PET-OMAD-S (machine-learned potential) predicts that wurtzite aluminum phosphide (under 2 GPa) has a volume of 20.0 Å³ per atom.

DFT-PBE gives Hf$_{2}$CN (Pmmn) ((100)-plane biaxial strain: -2.4%) a longest distance from N to its first shell of neighbours of 2.326 Å and a strain normal to the (100) plane of 1.328 %.